LDA+U predicts that Ba2FeNbO6 (P4/mmm) (-1.5% biaxial strain in the (001) plane) (remark: not the ground state) has a magnetization M of 0.49 μ_B/atom. HSEsol predicts that LiNiP2O7 (C2) (-1.6% biaxial strain in the (100) plane) has a magnetization M of 0.09 μ_B/atom. PBE gives V2RuFe (P4/mmm) (+0.8% biaxial strain in the (100) plane) a magnetization M of 0.31 μ_B/atom. revPBE predicts that MnGe2 (I4/mcm) has a magnetization M of 0.53 μ_B/atom.